Al3GaTe2SeS, sheet by DFT-PBEsol -> average nearest-neighbor distance 2.455 angstrom, thickness d from the bottommost to the topmost atom 5.176 angstrom, lattice parameter a 7.713 angstrom, unit-cell parameter b 13.30 angstrom, average distance from Ga to its 4 nearest neighbors 2.564 angstrom, average distance from Al to its 4 nearest neighbors 2.521 angstrom